Simulation summary

Calculations on ZrTi3Ge2 (I4mm) with HSE yield a D(E) averaged from about 0.4 eV below to about 0.4 eV above E_F of 0.756 states/eV per atom.
With HSE, we obtain for the point defect Ag_{Pt} in Pt2ZnGa2 (P-3m1, trigonal) (x_Ag = 8.33%) a D(E) averaged from about 0.4 eV below to about 0.4 eV above E_F of 0.246 states/eV per atom.
Calculations on YZnGa5 (P4/mmm, tetragonal) with r²SCAN yield a D(E) averaged from about 0.4 eV below to about 0.4 eV above E_F of 0.325 states/eV per atom.
With HSE, we obtain for the neutral point defect Li_{Pb} in β-LiPb (supercell size: 32 atoms) a D(E) averaged from about 0.4 eV below to about 0.4 eV above E_F of 0.313 states/eV per atom.
With r²SCAN, we obtain for a neutral Si-on-Nb antisite in TiSiNbGe3 (C2) (36-atom cell) a D(E) averaged from about 0.4 eV below to about 0.4 eV above E_F of 0.359 states/eV per atom.
Calculations on C substituting for N in Fe2CoCuN (P4/mmm) (1 in 8) with GGA-PBEsol yield a D(E) averaged from about 0.4 eV below to about 0.4 eV above E_F of 0.973 states/eV per atom, a spin polarisation near the Fermi level of -25.59 %, a total magnetic moment per cell of 34.26 μB and a maximum site-projected spin moment of 1.691 μB.
With HSE, we obtain for a neutral Nb vacancy in Nb2PtNi (I4/mmm) (36-atom cell) a D(E) averaged from about 0.4 eV below to about 0.4 eV above E_F of 0.617 states/eV per atom.
With r²SCAN, we obtain for BaMg5Ga2 (Immm, orthorhombic) a D(E) averaged from about 0.4 eV below to about 0.4 eV above E_F of 0.377 states/eV per atom.